Simulation summary

1. α-cristobalite SiO2(101) with 4.9 single silanols per nm², reaction O-Si(OEt)3* + O3 → O-Si(OEt)2(OCHMe-OOOH)* (oxidant's insertion; following O-H* + Si(OEt)4 → O-Si(OEt)3* + EtOH; the grafted Si is bonded to one O of the surface), 1.63 nm² cell: r²SCAN+rVV10 d(C–O) at the TS (bond formed) 3.80 Å, d(H–O) at the TS (bond formed) 1.29 Å, transition-state interatomic distance of the C–H bond broken in the reaction 1.28 Å, lower bound on the size of the imaginary frequency along the reaction coordinate at the TS 1011 1/cm